{"compound": "CuZnO2", "space_group": "P3m1", "method": "SevenNet-l3i5 (machine-learned potential)", "modulus of rigidity (Hill average) [GPa]": 14.93, "E_Hill [GPa]": 42.84, "second-order elastic constant C11 [GPa]": 155.1, "second-order elastic constant C12 [GPa]": 132.5, "second-order elastic constant C13 [GPa]": 89.42, "second-order elastic constant C33 [GPa]": 108.2}
{"compound": "CoNiCu", "space_group": "I4mm", "method": "revTPSS", "mean density of states in a window of roughly ±0.2 eV centred on E_F [states/eV per atom]": 0.870, "Fermi-surface average of v_F [10⁵ m/s]": 3.315, "spin polarization near the Fermi level [%]": -60.70, "largest local magnetic moment (spin contribution) [μB]": 1.709}